DFT results

We ran DFT (r2SCAN) on ScZn5 in P6/mmm and found that its bare plasma frequency ω$_{pl}$ is 5.21 eV, its Fermi-surface rms average of v$_F$ is 7.09 ×10⁵ m/s, its resistivity–mean free path product (ρλ) is 13.3 ×10⁻¹⁶ Ω m², its minimum plasma frequency is 4.96 eV, its maximum plasma energy ħω_p is 5.67 eV and its product of resistivity and electron mean free path along the most favourable axis is 12.0 ×10⁻¹⁶ Ω m².
We ran DFT (r2SCAN) on Ag$_4$In$_3$Sn$_2$ in C2/m, No. 12 and found that its formation energy per atom is 0.1 eV/atom.
We ran hybrid DFT (HSE06) on Ga$_4$BiAs$_3$ in P$\bar{4}$3m, No. 215 and found that its computed bandgap is 0.3 eV.
When Sc$_4$Rh$_3$Ir in I4/mmm, No. 139 is calculated with DFT (r2SCAN), the formation energy per atom is -1.1 eV/atom.
When Li$_2$W(PO$_4$)$_2$ in P2$_1$/c, No. 14 is calculated with r²SCAN+U shifted to the HSE06 gap, the index of refraction at 7° to the a-axis for a wavelength of 589 nm is 1.83, the refractive index n for 589 nm light polarised almost normal to the a–b plane is 1.88 and the refractive index n$_b$ at 589 nm is 1.88.
We ran DFT (r2SCAN) on PdGeSbO$_6$ in C2/c, No. 15 and found that its magnetization is 0.12 T.
We ran r²SCAN+rVV10 on Cs$_2$ZrSb$_2$ in Ibam, No. 72 and found that its Cs-site V$_{zz}$ is -3.62 ×10²¹ V/m², its η$_Q$(Cs) is 0.73, its magnitude of C$_Q$(Cs) is 0.300 MHz, its max. NQR freq. (Cs) is 0.061 MHz, its Zr-site V$_{zz}$ is -7.49 ×10²¹ V/m² and its η$_Q$(Zr) is 0.04.
When NaTlCa$_2$Br$_6$ in R3, No. 146 is calculated with r²SCAN + SOC, the valence-band spin-splitting energy is 24 meV, the k-linear spin-splitting coefficient of the valence band is 0.12 eV Å, the energy separation of the spin-split conduction bands is 31 meV and the spin-splitting parameter α of the conduction band is 0.29 eV Å.
We ran DFT (r2SCAN) on Ti$_4$AlGeC$_2$ in P$\bar{6}$m2, No. 187 and found that its CIELAB lightness is 74, its a* coordinate in CIELAB color space is 1, its CIELAB b* (+ yellow, − blue) is 2 and its chroma C* is 2.
When Na$_3$Sr$_2$PdO$_6$ in C2/m, No. 12 is calculated with DFT (r2SCAN), the N(E$_F$) is 0.53 per eV per atom.
We ran r²SCAN+rVV10 on Y$_6$FeBr$_{10}$ in P$\bar{1}$, No. 2 and found that its Fe-site V$_{zz}$ is -10.4 ×10²¹ V/m² and its η$_Q$(Fe) is 0.12.
When K$_2$HoBiS$_4$ in P2/m, No. 10 is calculated with r²SCAN+rVV10, the Ho–S nearest-neighbor distance is 2.75 Å, the Bi–S nearest-neighbor distance is 2.83 Å and the K–S nearest-neighbor distance is 3.13 Å.
We ran DFT (r2SCAN) on Sr$_3$Pd$_3$Ga in C2/m, No. 12 and found that its elastic constant C$_{44}$ is 21.6 GPa, its elastic constant C$_{55}$ is 24.0 GPa, its elastic constant C$_{66}$ is 24.0 GPa, its elastic constant C$_{15}$ is -3.5 GPa, its elastic constant C$_{25}$ is 2.5 GPa and its elastic constant C$_{35}$ is -3.7 GPa.
We ran DFT (r2SCAN) on YPt$_2$Zn$_5$ in Immm, No. 71 and found that its elastic constant C$_{11}$ is 110 GPa, its elastic constant C$_{12}$ is 79.1 GPa, its elastic constant C$_{13}$ is 96.4 GPa, its elastic constant C$_{22}$ is 135 GPa, its elastic constant C$_{23}$ is 91.8 GPa and its elastic constant C$_{33}$ is 177 GPa.
We ran DFT (r2SCAN) on Na6IrO6(O2) in P-1 and found that its magnetization M is 0.1 μ_B/atom.
We ran DFT (r2SCAN) on Ag$_3$AuS$_2$ in R32, No. 155 and found that its B/G is 9.60, its longitudinal sound velocity is 2.82 km/s, its shear-wave speed c$_s$ is 0.85 km/s, its Debye velocity is 0.97 km/s, its Debye characteristic temperature is 100 K and its minimum lattice contribution to the thermal conductivity is 0.30 W/(m K).
When Y5RhAg4 in P4/mmm is calculated with DFT (r2SCAN), the number of 4d electrons per yttrium atom in filled states is 2.1, the centroid of the occupied Y 4d PDOS (E$_F$ = 0) is -2.00 eV, the number of 4d electrons per rhodium atom in filled states is 8.4, the centroid of the occupied Rh 4d PDOS (E$_F$ = 0) is -2.35 eV, the number of 4d electrons per silver atom in filled states is 9.7 and the centroid of the occupied Ag 4d PDOS (E$_F$ = 0) is -5.28 eV.
We ran r²SCAN+rVV10 on C$_{18}$H$_{14}$O$_2$S$_2$ in P$\bar{1}$, No. 2 and found that its E_above_hull is 237 meV/atom, its cohesive energy is 5.12 eV/atom and its density ρ is 1.49 g/cc.
When TlCdPuBr$_6$ in P$\bar{3}$1c, No. 163 is calculated with r²SCAN+U, the formation energy per atom is -1.4 eV/atom.
We ran r²SCAN+rVV10 on PuC$_{10}$O$_2$N$_2$H$_{10}$Cl$_4$ in P$\bar{1}$, No. 2 and found that its elastic constant C$_{24}$ is 9.2 GPa, its elastic constant C$_{25}$ is 4.4 GPa, its elastic constant C$_{26}$ is -0.4 GPa, its elastic constant C$_{34}$ is 3.8 GPa, its elastic constant C$_{35}$ is 5.2 GPa and its elastic constant C$_{36}$ is 1.6 GPa.
When CaYMn$_4$Ge$_4$ in P4/mmm, No. 123 is calculated with DFT (r2SCAN), the mean atomic volume is 18 Å^3/atom.
We ran DFT (r2SCAN) on SrCu$_4$Si$_2$ in Cmmm, No. 65 and found that its ⟨q$_{Bader}$⟩(Sr) is 1.35 e, its ⟨q$_{Bader}$⟩(Cu) is -0.16 e and its ⟨q$_{Bader}$⟩(Si) is -0.35 e.
We ran r²SCAN+rVV10 on ordered NbTe$_{0.5}$S$_{1.5}$ in Pm, No. 6 and found that its mean atomic volume is 22 Å^3/atom.
When Ru$_2$ZrGa in P4/mmm, No. 123 is calculated with DFT (r2SCAN), the Ru–Ga nearest-neighbor distance is 2.71 Å and the Ru–Zr nearest-neighbor distance is 2.71 Å.